Computed values

wurtzite-structure AlN with 8.33% of its cation sites occupied by Lu ((0001) film at -3% biaxial strain, one quasi-random Al44Lu4N48 cell) was studied in PBEsol (remark: not checked against measurements), where its longitudinal acoustic velocity along c (open circuit) equals 9.67 km s⁻¹.
Within PBEsol ΔSCF on r2SCAN+rVV10 geometries, a C atom (in C2H4O2; bonded to 2 O and C, and to C of the surface) of reacted acetic acid (turned into C3H7O2 (with CH3 from the slab, on Si)) on trimethylsilylated α-cristobalite SiO2(101) (2.4 OSiMe3/nm², 2.4 OH/nm²) (coverage 0.61 per nm²) (remark: its lab check passed, but had no case like this; one of several forms of this termination; other products may be lower) is found to have a C 1s core ionization energy (relative to the vacuum level of the surface with no adsorbate, calibrated using one experimental peak) of 293.04 eV.
Within optB88-vdW//rev-vdW-DF2, the reaction CH3C(CH2)CH2* → CH3C(CH)CH2* + H* on N/Ti-terminated TiN(100) (remark: the same calculation in rev-vdW-DF2 missed its lab check) is found to have an activation barrier relative to the adsorbed reactant of 2.07 eV.
Within rev-vdW-DF2, cyclo-CH(O)CH2CHCHCHCH adsorbed on Mo(110) is found to have a q_ads (Bader) of -1.61 e, a ΔΦ upon adsorption (1 adsorbate per 1.12 nm²) of -0.91 eV and a highest harmonic vibrational frequency of the adsorbate of 3035 cm^-1.
The reaction SiH3Cl(g) → SiH3* + Cl* (dissociative adsorption) at the two atoms of the upper terrace's last dimer (bare Si and bare Si) on otherwise hydrogen-terminated Si(001) 2x1 surface with rebonded SB-type steps (4.73 nm² cell) was studied in HSE06-D3(BJ)//r2SCAN+rVV10 with a ωB97M-V cluster correction (remark: not checked against measurements), where its E_ads before reaction (negative = bound) equals -0.40 eV and its E_rxn (product vs. separated reactants) equals -2.43 eV.
An In atom (bonded to 5 O; 3.77 Å from the defect) at an O vacancy (charge +2; the missing O was bonded to 2 In and 1 Ga; nearest metals In at 2.6 Å, In at 2.6 Å, Zn at 2.8 Å, In at 2.9 Å and Ga at 3.1 Å) in amorphous InGaZnO4 (cooled at 270 K/ps) was studied in r²SCAN (remark: not checked against measurements; a learned potential made the glass; without the cell's charged background, about 0.2 eV higher per unit of positive charge; with the core hole its sign may differ), where its In 1s BE shift (initial state only) vs. mean In BE of the defect-free film equals 0.27 eV and its In 1s binding energy shift in the initial-state approximation, relative to the same atom without the defect equals 0.28 eV.
An O atom (bonded to 2 In and 2 Ga; 3.84 Å from the defect) at interstitial H (charge -1; as a hydroxyl; nearest metals Ga at 2.3 Å, In at 2.6 Å, Ga at 2.7 Å, In at 3.0 Å and Ga at 3.5 Å) in indium gallium oxide (amorphous, 2 In per 1 Ga) was studied in HSE06 on r2SCAN geometries (remark: such values missed their lab check; a learned potential made the glass; it may ionize in a larger cell; metals trap two of the electrons, and in HSE06 such forms are almost never as stable as charge +1; includes a lasting rearrangement of the glass), where its NQCC C_Q for ¹⁷O equals 1.10 MHz.
Within PBE0-D3(BJ)/SMD//B3LYP-D4 with 12 explicit outer waters, the reaction of [Pb(H2O)6]²⁺ with C3H4N2 in water to give [Pb(C3H4N2)(H2O)5]²⁺ and H2O (ligand, in any protonation state: pyrazole) (remark: the same calculation in ωB97M-V/SMD missed its lab check; the method's mean absolute error on like measurements is 2.2 log units) is found to have a common logarithm of the equilibrium binding constant at 25 °C of 1.0.
Within harmonic transition-state theory on rev-vdW-DF2, *CH2C(C)NCHC + *O → *CHC(C)NCHC + *OH on Ni(111) (remark: this method missed its lab check on barriers) is found to have a log10 of the forward reaction rate per site in s⁻¹ at unit coverages and 200 °C of 0.4, a log10 of the forward reaction rate per site in s⁻¹ at unit coverages and 300 °C of 2.7, a log10 of the forward reaction rate per site in s⁻¹ at unit coverages and 400 °C of 4.3 and a log10 of the reverse rate coefficient in s⁻¹ per surface site at 300 °C, for unit coverages of the reacting species of 4.9.
Within r2SCAN + spin-orbit coupling, TiAs2 in Pnnm (r2SCAN structure, axes c < a < b) is found to have a ρλ along the a axis at constant λ of 117 ×10⁻¹⁶ Ω m², a ρ₀λ product along b (constant mean free path approximation) of 43.4 ×10⁻¹⁶ Ω m², a resistivity–mean free path product for transport along c, constant-λ approximation of 59.1 ×10⁻¹⁶ Ω m² and a ρ×λ figure of merit (constant mean free path, from the isotropic average of the conductivity tensor) of 61.8 ×10⁻¹⁶ Ω m².
SiHCl3 adsorbed on bare Si0.5Ge0.5(100), with buckled dimers (p(2×2)) (1.22 nm² cell) was studied in optB88-vdW//r2SCAN+rVV10 (remark: not checked against measurements; one random arrangement of the alloy), where its energy of molecular adsorption, with negative values meaning bound equals -0.51 eV.
monoclinic ZrO2, space group P21/c, with Si substituted on 18.8% of the cation sublattice (stress-free, one quasi-random Zr26Si6O64 cell) was studied in r2SCAN+rVV10 (remark: not checked against measurements; the monoclinic phase is strongly distorted; a more distorted form of the stress-free monoclinic phase is lower), where its min(apc, bpc, cpc) equals 5.036 angstrom, its intermediate pseudocubic lattice constant equals 5.074 angstrom and its longest pseudocubic axis equals 5.326 angstrom.